Simulation summary

Experiment gives Cr (Im-3m) a mean surface energy of 2.3 J/m² (solid-vapor, at the melting point). Calculations on a (310) slab of bcc Cr with r2SCAN yield a surface energy per unit area of 2.67 J m⁻².

With r2SCAN, we obtain for the (013) surface of LiSrSb [Pnma] a surface energy per unit area of 0.68 J m⁻².

Calculations on a (221) slab of Cr3Si-type Mo3Si with r2SCAN yield a surface energy per unit area of 3.03 J m⁻².

Calculations on a (110) slab of LiZr2N3 [No. 63] with r2SCAN yield a surface energy per unit area of 1.16 J m⁻².

Calculations on a (001) slab of Sc3NSe3 [No. 62] with r2SCAN yield a surface energy per unit area of 0.38 J m⁻².

Calculations on a (11-20) slab of ordered Hg0.5Cd0.5Te [No. 160] with r²SCAN+rVV10 yield a surface energy per unit area of 0.31 J m⁻².

With r2SCAN, we obtain for a (100) slab of orthorhombic ZnAs a surface energy per unit area of 0.56 J m⁻².

With r²SCAN+rVV10, we obtain for the (100) surface of CaPtP [Pmc21] a surface energy per unit area of 1.45 J m⁻².

Calculations on a (103) slab of Zr2Si [No. 140] with r2SCAN yield a surface energy per unit area of 2.25 J m⁻².

Calculations on the (001) surface of La4InSb2 [I-42d] with r²SCAN+rVV10 yield a surface energy per unit area of 1.01 J m⁻².

Calculations on a (100) slab of BaCuSiTe3 [No. 7] with r2SCAN yield a surface energy per unit area of 0.32 J m⁻².

With r2SCAN, we obtain for a (110) slab of Ba3In2O6 [No. 139] a surface energy per unit area of 0.93 J m⁻².

Calculations on the (021) surface of CaInBr3 [Cmcm] with r2SCAN yield a surface energy per unit area of 0.15 J m⁻².

Calculations on a (010) slab of LaCoNi4 [No. 65] with r2SCAN yield a surface energy per unit area of 1.86 J m⁻².

With r2SCAN, we obtain for the (311) surface of SrCaTiNbO6 [F-43m] a surface energy per unit area of 1.37 J m⁻².

With r²SCAN+rVV10, we obtain for the (100) surface of YCuTe2 [P2/m] a surface energy per unit area of 0.26 J m⁻².

Calculations on the (100) surface of Cu5Zn2Ge [Pm] with r2SCAN yield a surface energy per unit area of 1.14 J m⁻².

Calculations on a (10-14) slab of PuNi3-type YIr3 with r2SCAN yield a surface energy per unit area of 2.23 J m⁻².

With r²SCAN+rVV10, we obtain for a (01-12) slab of CoPdSb2 [No. 164] a surface energy per unit area of 1.22 J m⁻².

Calculations on a (211) slab of Sc4Ge3 [No. 220] with r2SCAN yield a surface energy per unit area of 1.50 J m⁻².

With r²SCAN+rVV10, we obtain for a (33-1) slab of Mg3Se2S [No. 9] a surface energy per unit area of 0.68 J m⁻².

With r²SCAN+rVV10, we obtain for a (22-1) slab of Bi3SbTe2 [No. 15] a surface energy per unit area of 0.36 J m⁻².

Calculations on a (110) slab of Sr4GeN4 [No. 14] with r2SCAN yield a surface energy per unit area of 0.89 J m⁻².

Calculations on a (110) slab of Nb6InSb [No. 200] with r2SCAN yield a surface energy per unit area of 2.06 J m⁻².

Calculations on a (0001) slab of ScInS3 [No. 161] with r²SCAN+rVV10 yield a surface energy per unit area of 0.53 J m⁻².

With r2SCAN, we obtain for a (10-1) slab of La2SiO5 [No. 14] a surface energy per unit area of 0.77 J m⁻².

With r2SCAN, we obtain for the (201) surface of Y2ZnO4 [C2/m] a surface energy per unit area of 0.85 J m⁻².

With r²SCAN+rVV10, we obtain for the (130) surface of RbZnScTe3 [Cmcm] a surface energy per unit area of 0.38 J m⁻².

With r²SCAN+U, we obtain for a (110) slab of LiNiNbO4 [No. 95] (remark: may be polar) a surface energy per unit area of 1.34 J m⁻².

With r2SCAN, we obtain for a (101) slab of MnCoAl2 [No. 139] a surface energy per unit area of 1.86 J m⁻².

Calculations on a (201) slab of Ag2GeTe2S [No. 36] with r²SCAN+rVV10 (remark: perhaps lowered by a distortion) yield a surface energy per unit area of 0.34 J m⁻².

With r2SCAN, we obtain for the (110) surface of Ra5Nb2O10 [Cmc21] a surface energy per unit area of 0.70 J m⁻².